crystal; symmetry; case; measured; method; result
B2 ScCu; Pm-3m; point defect W_Sc, 1-in-16 replacement; -; GGA-PBE; energy of substitution 2.3 eV
Ca4CTeI2; C2/m; (010) surface, 10.4 Å film; -; GGA-PBE; E_vac − E_CBM 2.3 eV
wurtzite gallium monophosphide; -; (10-10) face, 13.4 Å thin film; GaP (zinc-blende, F-43m): surface energy 1.9 J/m² ((110) face); GGA-PBE; γ_surf 0.6 J m⁻²
orthorhombic Rb2Zn3GeAs4; C222; point defect S_As, 25% S doping; -; PBE+D3(BJ); density of states within about 0.4 eV of the Fermi energy 0.157 states/eV per atom